PBEsol run on In₄Al₃Sb₂As₅ (R3m), under biaxial strain of -1.6% in the (101̄0) plane finished: strain energy per atom = 4.360 meV per atom, average in-plane stress (tensile positive) = -1.664 GPa